Simulation summary

With HSE06, we obtain for scheelite-type lithium scandium tetrafluoride a calculated E_g^dir of 8.880 eV.
With HSE12, we obtain for Ba₄SbBr₅ (1 1 0) in C2/m, monoclinic (4.7 Å thick film) a calculated E_g^dir of 1.772 eV.
Calculations on Ti₂GeO₆ (0 0 1) in P4₂/mnm, tetragonal (8.8 Å thick film) with HISS yield a calculated E_g^dir of 4.016 eV.
With LDA, we obtain for Li₂BaCaP₂ (112̄0) in P3̄m1, trigonal (4.4 Å thick film) a calculated E_g^dir of 1.016 eV.
Calculations on the (100) surface of CsAlTe2 in I4/mcm (13.4 Å film) with rVV10 yield a calculated E_g^dir of 2.042 eV.
With MGGAC, we obtain for a nanosheet of H₂Cd₂O₃ in P3̄m1, trigonal (2L) a calculated E_g^dir of 1.658 eV.
With r2SCAN+D3(BJ)+SOC, we obtain for LaH₂I in P3̄m1, trigonal a calculated E_g^dir of 2.948 eV.
With HSE06, we obtain for the (001) surface of InSeO3F in P-1 (6.5 Å film) a calculated E_g^dir of 5.198 eV.
With HISS, we obtain for SrThBr₆ in Pmma, orthorhombic a calculated E_g^dir of 4.292 eV and an orientationally averaged effective hole mass (harmonic average) of 1.213 m_e.
With MS0, we obtain for a nanosheet of Ni₂Se₃S in C2/m, monoclinic (1L nanosheet) a calculated E_g^dir of 0.363 eV.
Calculations on the (001) surface of NbO2 in P21/c (10.1 Å film) with HSE06 yield a calculated E_g^dir of 1.513 eV.
With MVS, we obtain for Cs₂MgCl₄ in I4/mmm, tetragonal a calculated E_g^dir of 6.354 eV.